First-principles data

indium gallium oxide (amorphous, 1 In per 5 Ga), Ga atom (bonded to 4 O at 1.88 to 1.90 Å), quenched structure 5, no defects by HSE06 on r²SCAN geometries (remark: such values missed their lab check; a learned potential made the glass) => ⁷¹Ga quadrupole coupling constant (C_Q) -17.5 MHz
amorphous InGaZnO_x (In/Ga/Zn molar ratio 2/3/1), Ga atom (bonded to 5 O; 3.74 Å from the defect) at an O vacancy with one H 2.1 Å away (charge -1; as H on metal; the missing O was bonded to 1 In and 2 Ga; the metals nearest to the vacant site are Ga at 1.6 Å, Ga at 1.6 Å, In at 2.3 Å, Ga at 3.5 Å and Ga at 3.8 Å) by HSE06 on r²SCAN geometries (remark: such values missed their lab check; a learned potential made the glass; metals trap two of the electrons, and in HSE06 such forms are almost never as stable as charge +1) => ⁷¹Ga quadrupole coupling constant (C_Q) -10.9 MHz
indium gallium oxide (amorphous, 1 In per 1 Ga), Ga atom (bonded to 4 O; to 5 O without the defect; 3.06 Å from the defect) at interstitial H (charge -1; as H on metal; nearest metals In at 1.8 Å, In at 2.0 Å, Ga at 3.1 Å, Ga at 3.5 Å and Ga at 3.7 Å) by HSE06 on r²SCAN geometries (remark: such values missed their lab check; a learned potential made the glass; usually not the lowest form at this charge) => ⁷¹Ga quadrupole coupling constant (C_Q) -21.9 MHz
amorphous InGaZnO_x (In/Ga/Zn molar ratio 1/3/6), Ga atom (bonded to 5 O at 1.85 to 2.04 Å), quenched structure 8, no defects by HSE06 on r²SCAN geometries (remark: such values missed their lab check; a learned potential made the glass) => ⁷¹Ga quadrupole coupling constant (C_Q) -19.5 MHz
glassy Ga2O3, Ga atom (bonded to 5 O; 3.39 Å from the defect) at interstitial H (charge -1; as a hydroxyl; nearest metals Ga at 2.3 Å, Ga at 2.5 Å, Ga at 2.7 Å, Ga at 2.8 Å and Ga at 3.0 Å) by r2SCAN meta-GGA (remark: such values missed their lab check; a learned potential made the glass; metals trap two of the electrons; includes a lasting rearrangement of the glass) => ⁷¹Ga quadrupole coupling constant (C_Q) 17.5 MHz, EFG asymmetry parameter η 0.82
amorphous In-Ga-Zn oxide (In:Ga:Zn = 1:1:4), Ga atom (bonded to 4 O; 3.92 Å from the defect) at interstitial H (charge -1; as H on metal; nearest metals Zn at 1.6 Å, Zn at 1.7 Å, Ga at 3.0 Å, Ga at 3.1 Å and Zn at 3.6 Å) by HSE06 on r²SCAN geometries (remark: such values missed their lab check; a learned potential made the glass; usually not the lowest form at this charge) => ⁷¹Ga quadrupole coupling constant (C_Q) 13.2 MHz
amorphous In-Ga oxide (In:Ga = 2:1), Ga atom (bonded to 4 O at 1.81 to 1.87 Å), defect-free, quenched sample 6 by HSE06 on r²SCAN geometries (remark: such values missed their lab check; a learned potential made the glass) => ⁷¹Ga quadrupole coupling constant (C_Q) 15.6 MHz
gallium zinc oxide (amorphous, 5 Ga per 1 Zn), Ga atom (bonded to 5 O at 1.84 to 2.03 Å), quenched structure 5, no defects by r2SCAN meta-GGA (remark: such values missed their lab check; a learned potential made the glass; the sign means little, as η is near 1) => ⁷¹Ga quadrupole coupling constant (C_Q) -13.9 MHz, EFG asymmetry parameter η 0.94
amorphous Ga-Zn oxide (Ga:Zn = 2:1), Ga atom (with a share of the trapped electrons; neighbours O at 1.88, 1.89 and 1.93 Å; nearest metal Ga at 2.56 Å; 1.65 Å from the defect) at an O vacancy (charge 0; the missing O was bonded to 2 Ga and 1 Zn; nearest metals Ga at 1.4 Å, Ga at 1.6 Å, Zn at 2.4 Å, Ga at 3.1 Å and Ga at 3.3 Å) by LAK on r²SCAN geometries (remark: such values missed their lab check; a learned potential made the glass) => ⁷¹Ga quadrupole coupling constant (C_Q) 13.9 MHz, EFG asymmetry parameter η 0.61
gallium zinc oxide (amorphous, 1 Ga per 1 Zn), Ga atom (with a share of the trapped electrons; neighbours O at 1.88 and 1.92 Å; H at 1.65 Å; nearest metal Ga at 2.52 Å; 1.15 Å from the defect) at an O vacancy holding one H (charge -1; as H on metal; the missing O was bonded to 2 Ga and 1 Zn; nearest metals Ga at 1.2 Å, Ga at 1.7 Å, Zn at 2.7 Å, Ga at 3.5 Å and Zn at 3.6 Å) by HSE06 on r²SCAN geometries (remark: such values missed their lab check; a learned potential made the glass; metals trap two of the electrons) => ⁷¹Ga quadrupole coupling constant (C_Q) -22.0 MHz, EFG asymmetry parameter η 0.52
amorphous In-Ga-Zn oxide (In:Ga:Zn = 1:4:1), Ga atom (bonded to 4 O; 3.57 Å from the defect) at an O vacancy holding one H (charge -1; as H on metal; the missing O was bonded to 1 In, 1 Ga and 1 Zn; nearest metals Ga at 1.5 Å, In at 1.8 Å, Zn at 2.3 Å, In at 3.4 Å and Ga at 3.6 Å) by HSE06 on r²SCAN geometries (remark: such values missed their lab check; a learned potential made the glass; metals trap two of the electrons, and in HSE06 such forms are almost never as stable as charge +1) => ⁷¹Ga quadrupole coupling constant (C_Q) 15.4 MHz
amorphous InGaZnO_x (In/Ga/Zn molar ratio 1/3/2), Ga atom (bonded to 4 O and 1 H; to 4 O without the defect; 1.79 Å from the defect) at an O vacancy holding two H (charge 0; as two H on metals; the missing O was bonded to 1 Ga and 3 Zn; nearest metals Zn at 1.7 Å, Zn at 2.0 Å, Ga at 2.3 Å, Zn at 2.9 Å and Ga at 3.2 Å) by HSE06 on r²SCAN geometries (remark: such values missed their lab check; a learned potential made the glass) => ⁷¹Ga quadrupole coupling constant (C_Q) -21.6 MHz